Computed values

An Y substitutional on Hf next to a N substitutional on O in m-hafnium oxide (charge -1, spin 1/2, on the O site with 4 Hf at a mean 2.20 Å, about C1 symmetry, nucleus: Hf with 6 O at 2.04 to 2.30 Å and 1 N at 2.15 Å, 2.15 Å from the atom with the most spin) was studied in r2SCAN on HSE06 geometries (remark: this charge is never the stable one), where its Voronoi spin population of the atom equals -0.006 electrons. A Nb substitutional on Zr next to a La substitutional on Zr in monoclinic zirconia (space group P21/c) (charge -1, spin 1/2, about C1 symmetry, nucleus: Nb with 7 O at 1.98 to 2.29 Å, part of the defect and with the most spin) was studied in DD-PBE0 on HSE06 geometries, where its Voronoi spin population of the atom equals 0.741 electrons. A vanadium substitutional on Si next to a Cl substitutional on C in 4H-silicon carbide (space group P63mc) (4H polytype, charge +2, spin 1, on the quasi-cubic site of C and the quasi-cubic site of Si, about C3v symmetry, nucleus: V with 4 C at 1.98 to 2.41 Å and 1 Cl at 2.35 Å, part of the defect and with the most spin) was studied in r2SCAN on HSE06 geometries, where its Voronoi spin population of the atom equals 1.715 electrons. Si on Hf's site next to Sr on Hf's site in HfZrO4 (space group Pc) (polar orthorhombic phase, Hf and Zr in alternate (001) planes, charge -1, spin 1/2, about C1 symmetry, nucleus: Sr with 8 O at 2.35 to 2.93 Å, part of the defect, 4.54 Å from the atom with the most spin) was studied in HSE06 (remark: this charge is never the stable one), where its Voronoi spin population of the atom equals 0.005 electrons, its s-projected spin magnetization within the atom's PAW sphere equals 0.001 electrons, its atomic p spin population ρ_p (PAW sphere) equals 0.002 electrons, its integrated d spin density inside the atomic PAW sphere equals 0.002 electrons and its f-projected spin magnetization within the atom's PAW sphere equals 0.001 electrons. Within PBEsol on HSE06 geometries, a N substitutional on O next to a N substitutional on O in hexagonal lanthanum oxide (space group P-3m1) (charge +2, spin 1, on the O site with 6 La at a mean 2.73 Å and the O site with 4 La at a mean 2.39 Å, about Cs symmetry, nucleus: La with 6 O at 2.31 to 2.75 Å and 1 N at 2.70 Å, 2.7 Å from the atom with the most spin) is found to have a Voronoi spin population of the atom of 0.037 electrons. Within r2SCAN on HSE06 geometries, a Zn substitutional on Si in zinc-blende SiGe (an ordered alloy, charge 0, spin 1, about C3v symmetry, nucleus: Si with 4 Ge at 2.40 to 2.41 Å, 2.4 Å from the atom with the most spin, mean of 6 alike) (remark: probably depends on the cell's size) is found to have a Voronoi spin population of the atom of 0.031 electrons. A Se substitutional next to an Au substitutional in silicon (Si) (charge 0, spin 1/2, about Cs symmetry, nucleus: Si with 4 Si at 2.32 to 2.36 Å, 3.84 Å from the atom with the most spin, mean of 2 alike) was studied in HSE06 (remark: sensitive to the k-mesh), where its Voronoi spin population of the atom equals 0.018 electrons, its s-projected spin magnetization within the atom's PAW sphere equals 0.002 electrons and its atomic p spin population ρ_p (PAW sphere) equals 0.007 electrons. An O substitutional on P next to a N substitutional on P in gallium phosphide (GaP) (charge 0, spin 1/2, about Cs symmetry, nucleus: P with 4 Ga at 2.35 to 2.38 Å, 5.51 Å from the atom with the most spin) was studied in HSE06, where its Voronoi spin population of the atom equals 0.013 electrons, its s-projected spin magnetization within the atom's PAW sphere equals 0.002 electrons and its atomic p spin population ρ_p (PAW sphere) equals 0.006 electrons. Cl on O's site next to Si on Al's site in alpha-Al2O3 (space group R-3c) (charge -1, spin 1/2, about C1 symmetry, nucleus: Si with 3 O at 1.84 to 2.03 Å, part of the defect and with the most spin) was studied in HSE06, where its Voronoi spin population of the atom equals 0.548 electrons, its s-projected spin magnetization within the atom's PAW sphere equals 0.091 electrons, its atomic p spin population ρ_p (PAW sphere) equals 0.221 electrons and its integrated d spin density inside the atomic PAW sphere equals 0.009 electrons.